Computed values

According to HSE06 on r²SCAN geometries, an O atom (bonded to 1 In and 3 Zn; 3.98 Å from the defect) at an O vacancy holding two H (charge +2; as one H on metal and a hydroxyl; the missing O was bonded to 2 Ga and 1 Zn; nearest metals Ga at 1.7 Å, Ga at 1.9 Å, In at 4.0 Å, Ga at 4.0 Å and Zn at 4.2 Å) in underdense amorphous InGaZnO₄ of density 5.24 g/cm³ (remark: such values missed their lab check; a learned potential made the glass) has a ¹⁷O quadrupolar coupling constant C_Q of -1.91 MHz.